Simulation summary

[r²SCAN] indium zinc oxide (amorphous, 1 In per 1 Zn), O atom (bonded to 3 In and 1 Zn; 2.92 Å from the defect) at an O vacancy holding one H (charge +1; as H on metal; the missing O was bonded to 2 In and 2 Zn; nearest metals Zn at 1.9 Å, In at 2.1 Å, Zn at 2.6 Å, In at 3.0 Å and In at 3.6 Å) (remark: not checked against measurements; a learned potential made the glass; without the cell's charged background, about 0.2 eV higher per unit of positive charge; with the core hole its sign may differ): initial-state ΔBE(O 1s) vs. the O mean in the defect-free film = 0.23 eV, initial-state O 1s core-level binding energy shift relative to the same atom in the defect-free structure = -0.01 eV
[ωB97M-V/SMD//B3LYP-D4] third transition state in the aqueous cleavage of the Si-O bond of Si(C(CH3)3)(OH)2-OSiH3 (a cluster model of a low-k film or a silane's monolayer) by H3PO4, 3 further explicit waters, etchant at 1 mol/L, associative path; at this point: H transfer: WBI(Si–O_leaving) = 0.36, IAO net charge q(Si) of the central atom = 1.76 e, IAO atomic charge on the departing O atom = -0.83 e
[r²SCAN] WC (P-6m2, #187), interstitial osmium (Os_i) diffusion (remark: not checked against measurements): migration barrier within the (001) plane = 0.91 eV, E_m (3D), upper bound = 3.76 eV, formation energy of the highest transition state for Os migration, referenced to bulk Os = 12.92 eV
[PBE0-D3(BJ)/SMD//B3LYP-D4 with 12 explicit outer waters] conversion of aqueous [Co(C2H3O2)(H2O)5]²⁺ to [Co(C2H3O2)2(H2O)4]⁺ by uptake of C2H3O2⁻ and loss of H2O, ligand, in any protonation state: acetate (remark: the same calculation in ωB97M-V/SMD missed its lab check; the method's mean absolute error on like measurements is 3.3 log units): binding constant expressed as log10 K at 25 °C = 5.8
[RPBE on rev-vdW-DF2 geometries] single Re atom on freestanding monolayer 1H-TaS2 with an O_S substitutional defect in the upper face (remark: the same calculation in r2SCAN+rVV10 missed its lab check): −ΔE_ads at the most stable site, relative to the free atom = 5.68 eV, relative energy of the permeation transition state (reference: isolated atom) = -2.14 eV, energy relative to an adatom on the pristine sheet at its deepest site = -0.57 eV, relative energy of the pass-through transition state (zero: adatom on pristine sheet) = 2.97 eV
[HSE06 on r2SCAN geometries] amorphous form of In2O3, O atom (bonded to 3 In; 2.85 Å from the defect) at an O vacancy holding two H (charge +2; as one H on metal and a hydroxyl; the missing O was bonded to 4 In; nearest metals In at 2.0 Å, In at 2.3 Å, In at 2.4 Å, In at 2.9 Å and In at 4.0 Å) (remark: such values missed their lab check; a learned potential made the glass; the sign means little, as η is near 1): electric quadrupole coupling constant C_Q of the O-17 nucleus = 4.72 MHz
[r²SCAN] alpha-quartz GeO2 (P3_121, #152), boron interstitial, in the lowest-energy configuration along its migration path (remark: depends on the cell's size; a rival form or path lies close; not checked against measurements): lowest principal value of the force dipole tensor at defect charge q = +3, Fermi level at the top of the valence band (positive when it dilates the crystal) = -8.4 eV, intermediate principal value of the elastic dipole tensor (positive = expansive) for charge state +3, Fermi level at the VBM = -1.5 eV, P_max(q = +3, E_F = E_VBM), largest eigenvalue of the elastic dipole tensor (positive = expansion) = 0.8 eV
[HSE] m-HfO2, tantalum incorporated on the hafnium sublattice adjacent to yttrium incorporated on the hafnium sublattice, charge -1, spin 1/2, about C1 symmetry, nucleus: O with 1 Hf at 2.00 Å, 1 Ta at 2.02 Å and 1 Y at 2.28 Å, 2.02 Å from the atom with the most spin: p-projected spin magnetization within the atom's PAW sphere = 0.004 electrons
[r2SCAN+rVV10] W(NtBu)2(NMe2)2 adsorbed on bare bixbyite Y2O3(111), molecularly adsorbed at 0.52 per nm² (remark: not checked against measurements): E_slab+ads − E_slab − E_ads,free = -2.76 eV
[rev-vdW-DF2] clean W(110), ordered monolayer of the carboxylic acid C13H23F3O2 (R-COOH → RCOO* + ½ H2, R = 12,12,12-trifluorododecyl), 2-molecule cell, 4.04 molecules/nm² (remark: not checked against measurements): work function Φ of the uncoated substrate = 5.12 eV
[r2SCAN ΔSCF on r2SCAN+rVV10 geometries] bare (11-20) face of 4H-SiC, C atom (in C2H5O; bonded to 3 H and C) of reacted EtOH (split into C2H5O (on Si) and H (on C)), surface coverage 0.93 nm⁻² (remark: other products may be lower): binding energy E_b of the carbon 1s level with respect to the vacuum level of the surface without adsorbates (calibrated to one measured line) = 289.85 eV, ΔBE(C 1s) vs. the substrate peak = 2.04 eV, initial-state contribution to the C 1s core-level shift relative to the substrate peak = -0.07 eV, core-hole screening contribution to the C 1s BE shift relative to the substrate signal = 2.11 eV
[optB88-vdW on rev-vdW-DF2 geometries] clean Ru(10-10), ordered monolayer of the carboxylic acid C9H18O2 (R-COOH → RCOO* + ½ H2, R = octyl), 1-molecule cell, 4.36 molecules/nm² (remark: this kind of calculation missed its lab check; such changes were mostly too negative; noisy by about 0.05 eV): WF shift vs. uncoated substrate = -1.37 eV
[rev-vdW-DF2//r2SCAN+rVV10] Ge(110):Cl, neutral As atom on Ge's site, A = 1.36 nm² per surface cell (remark: r2SCAN+rVV10 missed its lab check; includes the strain of a crowded layer): surface segregation energy from the 6th atomic layer, negative if favorable = -0.15 eV, ΔE_seg from layer 6 to layer 2, negative when the atom prefers layer 2 = -0.16 eV, fourth-layer segregation energy, referenced to the sixth layer, negative if favourable = -0.07 eV, ΔE_seg (6th layer → top layer, Cl from the top-layer site lost as ½ Cl2(g)), negative when favorable = -0.06 eV
[r2SCAN on r2SCAN+rVV10 geometries] amorphous Hf2Si2O5N2 network, reaction Si-O + HCl → Si-Cl + H-O of one molecule with one Si-O bond, attack on Si bonded to 2 O and 2 N, cleaving one typical 1.67 Å bond to O that bridges 2 Si at 129° (remark: not checked against measurements; a learned potential made the glass; other bonds change too; the search is unsure in glasses with a metal): reactant complex energy with respect to the isolated molecule and the empty glass = 1.84 eV
[HISS] interstitial O near the interface of amorphous HfO2 on amorphous Al2O3, 1.5 Å into the amorphous Al2O3 from interface 1, bonded to 2 O at charge +2, bonded to 2 Al + 1 Hf at charge -2 (remark: one site in one model; the glass itself may hold the carrier; the same calculation in HSE06 missed its lab check): ε(+2/0) − E_VBM, a-HfO2 = 0.51 eV
[r2SCAN+rVV10] H-covered InP(001)-2×2, reaction SiH4(g) + H* → SiH3* + H2(g) (exchange with a surface group; the molecule's H atom bonds to the surface group's H atom, and the rest of the molecule stays on the surface) at a surface P atom, one H on each dimer, 1.39 nm² cell: TS distance between the two H atoms that become bonded = 1.16 Å, d(Si–H) at the TS (bond cleaved) = 1.67 Å, d(P–H) at the TS (bond cleaved) = 1.59 Å, lower-bound estimate of the transition structure's imaginary frequency = 799 1/cm
[r2SCAN+rVV10//rev-vdW-DF2] AlH2(dmap) adsorbed on Al-terminated Ni2Al3(10-11), dmap: 1-dimethylamino-2-propoxide (remark: the same calculation in rev-vdW-DF2 missed its lab check): chemisorption or physisorption energy (negative if bound) = -2.91 eV, energy of formation from Al(s), CH4(g), H2O(g), NH3(g) and H2(g) = 1.38 eV
[GGA-PBEsol] hydroxylated α-Al2O3(0001) (15.3 bridging OH/nm²), band of the antisymmetric C-H stretch of CH3 bonded to C (mixed with the antisymmetric C-H stretch of CH2 bonded to C and Zn; 2 modes per cell) at the reacting site after the step O-SiMe3* + ZnEt2 → O-ZnEt* + SiMe3Et (earlier: SiMe3(NMe2) binds at O-H and loses NMe2 as HNMe2), in-plane cell area of 1.4 nm² (remark: another conformer than in r2SCAN+rVV10; the product may have lower forms): average length of the stretching bonds = 1.106 Å
[HSE06 on r2SCAN geometries] indium gallium oxide (amorphous, 1 In per 2 Ga), O atom (bonded to 2 In and 2 Ga at 1.90 to 2.29 Å), undefected host, quenched structure no. 5 (remark: such values missed their lab check; a learned potential made the glass; the sign means little, as η is near 1): electric quadrupole coupling constant C_Q of the O-17 nucleus = 3.22 MHz
[optB88-vdW//rev-vdW-DF2] CH2C(O)CHCHCHCH adsorbed on Pt(111) (remark: the same calculation in rev-vdW-DF2 missed its lab check): E_form (ref. CH4(g), H2O(g), H2(g)) = 5.71 eV
[LC-ωPBE-D3(BJ)/SMD//B3LYP-D4] the aqueous cleavage of the Ga-Sb bond of GaCl2(H2O)-SbH2 (a cluster model of GaSb) by OH⁻, 3 further explicit waters, etchant at 1 mol/L, hydrolysis (remark: this method missed its lab check; the metal has fewer neighbors than in many solids, so may react far more easily than its film; the metal may hold too few waters; ωB97M-V's barriers on metals are below measured ones): ΔG‡(25 °C, largest rise from reactants or any earlier minimum) = 103.8 kJ/mol, base-10 logarithm of the per-bond Eyring rate in s⁻¹ at 25 °C and an etchant concentration of 1 mol L⁻¹ = -5.4
[r2SCAN-D4/SMD//B3LYP-D4] cleavage, in aqueous solution, of the Si-O bond of the cluster Si(CH3)2(OH)-OSiH3 modelling a low-k organosilicate, by HO2⁻ with an unbroken O-O bond, associative pathway, 3 additional explicit waters, etchant concentration 1 mol/L (remark: this method missed its lab check): ΔG_RC relative to isolated reactants (T = 25 °C) = -8.6 kJ/mol, Gibbs free energy change at 25 °C from the separated reactants to transition state 1 (Si-O bond-forming step) = 39.9 kJ/mol, ΔG(separated reactants → intermediate adduct) at 25 °C = 33.2 kJ/mol, relative free energy of TS2 at 25 °C (Si-O cleavage, separated reactants taken as zero) = 52.0 kJ/mol, ΔG of the product complex vs. separated reactants (25 °C) = -0.9 kJ/mol
[r²SCAN] indium gallium oxide (amorphous, 1 In per 1 Ga), O atom (bonded to 2 In and 1 Ga; 2.55 Å from the defect) at an O vacancy (charge +2; the missing O was bonded to 1 In and 2 Ga; nearest metals In at 2.2 Å, Ga at 2.4 Å, Ga at 2.8 Å, In at 2.9 Å and In at 3.4 Å) (remark: such values missed their lab check; a learned potential made the glass; includes a lasting rearrangement of the glass): electric quadrupole coupling constant C_Q of the O-17 nucleus = 5.49 MHz, η (EFG) = 0.85
[DD-RSH-CAM] Al3InP4 (P-43m, #215), lithium incorporated on the aluminum sublattice, atomically ordered alloy: transition level (2+/0) above E_v = 0.42 eV, transition level (2+/0) below E_c = 2.13 eV, acceptor level (0/1-) above E_v = 0.56 eV, acceptor level (0/1-) below E_c = 1.99 eV, double acceptor level (1-/2-) above E_v = 0.93 eV, double acceptor level (1-/2-) below E_c = 1.62 eV